Simulation summary

IrCo$_{4}$ (I4/m) by DFT-r2SCAN => volume 11.8 Å³/atom
Sc2S3 (C2/c) by r2SCAN+D3(BJ) => volume 20.8 Å³/atom